Simulation summary

HSE06+D3(BJ) predicts that LuH2Cl (R-3m) (on the lattice of LuH2Br) (remark: without LO-TO splitting) has a maximum zone-center phonon frequency (no LO-TO splitting) of 1347 cm-1.